Computed values

## bare Si(001)-2×1, band of the Ge-H stretch of GeH bonded to Ge and two Si (one mode per cell) at the reacting site after the step Ge2H6(g) → Ge2H5* + H* (at the two atoms of one dimer (bare Ge and bare Ge)), computational cell 2.4 nm² in area
r2SCAN+rVV10 results
remark: the product may have lower forms
mean internuclear distance r of the bonds taking part in the stretch: 1.540 Å
longitudinal Cartesian force constant between the bonded atoms: 15.1 eV/Å²

## Si3N4 (amorphous, surface NH2: 4.3 nm⁻², surface NH: 4.3 nm⁻²), band of the Si-N stretch of NH bonded to Hf and Si (one mode per cell) at the reacting site after the step N-H* + Hf(NMe2)4 → N-Hf(NMe2)3* + HNMe2, computational cell 1.2 nm² in area
rev-vdW-DF2 results
remark: one small patch, and a learned potential made the glass; the product may have lower forms
mean internuclear distance r of the bonds taking part in the stretch: 1.721 Å

## alpha-cristobalite SiO2 (101) surface carrying 4.9 × 10¹⁴ NH2/cm², band of the Si-N stretch of NH bonded to Hf and Si (one mode per cell) at the reacting site after the step N-H* + Hf(NEtMe)4 → N-Hf(NEtMe)3* + HNEtMe, computational cell 1.6 nm² in area
rev-vdW-DF2 results
remark: one of several forms of this termination; the product may have lower forms
mean internuclear distance r of the bonds taking part in the stretch: 1.702 Å

## Ru(0001), with a quarter layer of O in hcp hollows (2×2), band of the symmetric In-C stretch of CH3 bonded to In (one mode per cell) at the reacting site after the step InMe3 → InMe2* + Me*, 1.0 nm² cell
r2SCAN+rVV10 results
remark: the product may have lower forms
mean internuclear distance r of the bonds taking part in the stretch: 2.130 Å
longitudinal Cartesian force constant between the bonded atoms: 10.6 eV/Å²

## OH-terminated amorphous InGaZnO4 (6.9 OH nm⁻²), band of the symmetric Si-O stretch of O bonded to Ga and Si (mixed with the Ga-O stretch of O bonded to Ga and Si; one mode per cell) at the reacting site after the step O-H* + O-SiH2(NEt2)* → (O)2SiH2* + HNEt2 (earlier: SiH2(NEt2)2 binds at O-H and loses NEt2 as HNEt2), computational cell 1.2 nm² in area
PBEsol results
remark: one small patch, and a learned potential made the glass; the product may have lower forms
mean internuclear distance r of the bonds taking part in the stretch: 1.639 Å

## pristine m-HfO2(-111) surface, band of the Hf-Cl stretch of Cl bonded to Hf (one mode per cell) at the reacting site before the step HfCl3* → HfCl2* + Cl* (earlier: HfCl4 dissociates at its bond to Cl), computational cell 1.3 nm² in area
r2SCAN+rVV10 results
mean internuclear distance r of the bonds taking part in the stretch: 2.311 Å
longitudinal Cartesian force constant between the bonded atoms: 16.0 eV/Å²